First-principles data

sodium chromium oxide (NaCrO$_{2}$) [#12]
functional: PW91
remark: doubtful
reciprocal of the direction-averaged inverse hole effective mass: 3.556 m_0

zinc blende CoN, under uniaxial strain of -3.6% in the [111] direction, other dimensions fixed
functional: r2SCAN
DOS within ~0.2 eV of E$_{F}$: 0.685 states/eV per atom
average v$_{F}$: 5.115 10⁵ m/s
strain energy: 14.55 meV per atom
uniaxial stress (+ tensile, − compressive): -13.99 GPa

ZnBC [P-6m2]
functional: MS2
DOS within ~0.2 eV of E$_{F}$: 0.245 states/eV per atom

wurtzite GaAs [P63mc]
functional: PBEsol0
theoretical smallest valence-to-conduction band gap at the same k-point: 2.153 eV
experiment: GaAs (zincblende, F-43m): band gap 1.43 eV

ordered Hf$_{0.2}$Ti$_{0.8}$N [#166], -2% isotropic strain within the (0001) plane
functional: GFN1-xTB (tight binding)
V/N: 9 Å3/atom

lanthanum yttrium aluminum oxide (LaYAl$_{2}$O$_{6}$) [#121]
functional: PBEsol
theoretical smallest valence-to-conduction band gap at the same k-point: 3.585 eV

bismuth ruthenium oxide (BiRuO$_{3}$) [#161]
functional: PBE
remark: without LO-TO splitting
highest-frequency Γ mode without LO–TO splitting: 520 cm^-1

ordered In$_{0.25}$Al$_{0.75}$P$_{0.5}$As$_{0.5}$ [#156]
functional: r2SCAN+D3(BJ)
m$_{e}$*: 0.34 m_0